Calculated properties

InNH₅OF₄ [#2], neutral V_H center (site 3 of 5), relative to the pure elements, supercell of 24 atoms by r²SCAN => formation energy 2.86 eV
BaTl₂MoWO₈ [#160] by DFT-LDA (remark: doubtful: it includes the strain energy of another functional's geometry) => formation energy -2.31 eV per atom
ZrGe₂O₆ [#15], Bi_Zr center, 1 of 4 replaced by r²SCAN => lattice constant a 10.27 Å, lattice constant b 9.393 Å, lattice constant c 5.653 Å, mean distance from the doped site to its 6 nearest neighbours 2.253 Å, change in volume per atom 0.582 %
Cs₂ThH₂S₄ [#2], (110) surface plane, 13.1 Å slab by HSE => distance between the film's outermost nuclei 13.12 Å, shortest distance between two atoms 1.345 Å
Mo₃NiB₃ [#63], Cr_Mo center (15-fold site), 1 of 18 replaced by r²SCAN => lattice constant a 3.169 Å, lattice constant b 8.383 Å, lattice constant c 10.70 Å, mean distance from the doped site to its 15 nearest neighbours 2.562 Å, change in volume per atom -0.830 %
wakefieldite (YVO₄), Se_V center, 1 of 6 replaced by BEEF-vdW => net spin moment of the cell 1.001 μB, largest spin moment on one atom 0.163 μB
Ru₃PtNi₂ [#51], (100) surface plane, 5.6 Å slab by r²SCAN => surface energy 2.64 J/m²
InAu₂Sb [#187] by r²SCAN => formation energy -0.17 eV per atom
Nb5Se4 [I4/m], (110) surface, 13.9 Å film by GGA-PBEsol => surface energy 0.76 J/m²
Zr₂WSi₂ [#127] by GGA-PBEsol => formation energy -0.81 eV per atom
HgZn3Se4 [P3m1], Ag substituting for Hg, 1 in 4 by r²SCAN+D4 => substitution energy 0.53 eV
cubic HgF₂, (110) surface plane, 15.7 Å slab by HSE => computed band gap 2.82 eV